Mg2AgAl (space group Fm-3m) / r2SCAN / total magnetic moment per atom 0.00 μ_B/atom
Cd1 Cs2 Te2 (space group Ibam) / r2SCANh / computed band gap 2.94 eV
Mo5 Nb6 Ru1 (space group Immm) / r2SCAN / Wulff shape elongation 1 / particle flatness (Wulff model) 1.01 / average surface energy γ_avg of the Wulff particle 2.89 J/m^2 / formation energy ΔE_f for a 5 nm crystallite 0.182 eV atom⁻¹ / sphericity of the equilibrium crystal shape 0.96
Ca3Al2O6 (space group R-3) / r2SCAN / formation energy -3.23 eV atom⁻¹ [measured: Ca3Al2O6 (Pa-3): formation enthalpy -857.5 kcal/mol (298 K)]
O7 Pa2 Pr2 (space group Fd-3m), neutral O monovacancy (V_O), at the O-rich extreme / r2SCAN / formation enthalpy 6.36 eV
P1 Ru1 S1 (space group P21/c) / r2SCAN+rVV10 / computed band gap 0.70 eV
Ir1 O3 (space group R-3c) / PBEsol / theoretical density 9.42 g/cm3 / energy above the convex hull of competing phases 52 meV atom⁻¹ / density of states at the Fermi energy 0.46 per eV per atom
As3 Se4 (space group C2/m) / r2SCAN+rVV10 / atomic volume 23.1 Å^3/atom